Computed values

When bis(cyclopentadienyl)dimethylhafnium adsorbed on a full inhibitor layer of butanethiol (bound by BuSH → C4H9S* + ½ H2; 6.1 per nm²), less one molecule per cell, on clean W(110) surface (simulation cell cross-section 1.48 nm²) is calculated with optB88-vdW//r2SCAN+rVV10 (remark: not checked against measurements; the reference layer relaxed to a lower form), the molecular adsorption energy (negative if bound) is -0.78 eV.
We ran ωB97M-V//r2SCAN+rVV10 on the reaction RuO4 → RuO4 (which only trades O with the surface, and is left with no bond to it) on alpha-cristobalite SiO$_2$(101) with a surface Cl concentration of 4.9 atoms nm⁻² (simulation cell cross-section 1.63 nm²) (remark: not checked against measurements; a product has no bond to the surface, and might desorb; other bonds change too) and found that its reaction energy (from the separated reactants to the adsorbed products) is -0.35 eV.
When HfCl4 adsorbed on a full inhibitor layer of benzotriazole (bound by benzotriazole + OH* → C6H4N3* + H2O; 4.2 per nm²), less one molecule per cell, on non-crystalline HfO$_2$ with 6.7 surface OH groups per square nanometer (1.19 nm² slab cell, gas phase at 10 Pa) is calculated with transition-state theory on optB88-vdW//r2SCAN+rVV10 (remark: not checked against measurements; it binds more strongly between the inhibitors; one patch of a glass that a learned potential made; rates may be too high at low temperature; with estimated vibrations), the log10 of the equilibrium fractional coverage by the intact molecule, ignoring reactions (250 °C) is -3.8.
When the reaction Mn(EtCp)2 → Mn(EtCp)* + EtCp* (Mn(EtCp)2 = bis(ethylcyclopentadienyl)manganese) on clean Ru(0001) surface (1.01 nm² slab cell, gas phase at 10 Pa) is calculated with transition-state theory on r2SCAN+rVV10 (remark: this method missed its lab check on sticking probabilities; crowded by its periodic images; from a constrained structure, not a true saddle; the adsorbed molecule has a nearly broken bond; the gas's spin state is unsure; with estimated vibrations), the log10 of the net rate per site in s⁻¹, ignoring competing reactions (150 °C) is 4.2, the log10 of the net rate per site in s⁻¹, ignoring competing reactions (250 °C) is 4.2, the log10 of the net rate per site in s⁻¹, ignoring competing reactions (350 °C) is 4.1 and the log10 of the net rate per site in s⁻¹, ignoring competing reactions (450 °C) is 4.1.
When the reaction [C4H9S]* + CCTBA → [C4H9S]Co2(CO)5(C6H10)* + CO (CCTBA = dicobalt hexacarbonyl tert-butylacetylene) at a full inhibitor layer of butanethiol (bound by BuSH → C4H9S* + ½ H2; 5.6 per nm²) on bare TiN(100) slab (1.78 nm² slab cell, gas phase at 10 Pa) is calculated with transition-state theory on optB88-vdW//r2SCAN+rVV10 (remark: not checked against measurements; from a constrained structure, not a true saddle; its electronic state is in doubt; the reference layer relaxed to a lower form; with estimated vibrations), the Arrhenius activation energy of the reaction from the adsorbed state (250 °C) is 6.29 eV and the log10 of the rate constant of the reaction from the adsorbed state in s⁻¹ (250 °C) is -47.7.
We ran transition-state theory on optB88-vdW//r2SCAN+rVV10 on bis(ethylcyclopentadienyl)ruthenium adsorbed on a full inhibitor layer of isopropanol (bound by iPrOH → C3H7O* + ½ H2; 3.4 per nm²), less one molecule per cell, on clean Cu(111) surface (simulation cell cross-section 1.48 nm²) (remark: not checked against measurements; with estimated vibrations) and found that its Arrhenius activation energy of molecular desorption (250 °C) is 1.03 eV, its log10 of the rate constant of molecular desorption in s⁻¹ (150 °C) is 6.0, its log10 of the rate constant of molecular desorption in s⁻¹ (250 °C) is 8.3 and its log10 of the rate constant of molecular desorption in s⁻¹ (350 °C) is 9.9.